Task: estimate the DFT-PBEsol result for YSc2Rh3Ni6 (C2/m).
Answer: energy relative to the composition-weighted average of ScRhNi2 and YRhNi2 in their P4/mmm forms 6.934 meV/atom, ν_VRH 0.315, aggregate compressional wave velocity V_P 5.525 km/s, transverse sound velocity v_t of the polycrystalline aggregate 2.872 km/s and Debye temperature derived from elastic moduli 401.9 K